{"formula": "rhombohedral RhCu", "sg": "R-3m, #166", "xc": "PBEsol", "DOS within ~0.2 eV of EF [states/eV per atom]": 1.341, "mean Fermi speed [10⁵ m/s]": 3.388}
{"formula": "cubic silicon(IV) oxide (SiO2)", "sg": "Fd-3m, #227", "case": "-1% (110) biaxial strain", "xc": "non-SCC DFTB (tight binding)", "strain energy [meV atom⁻¹]": 2.696, "average in-plane normal stress (+ tensile, − compressive) [GPa]": -2.666}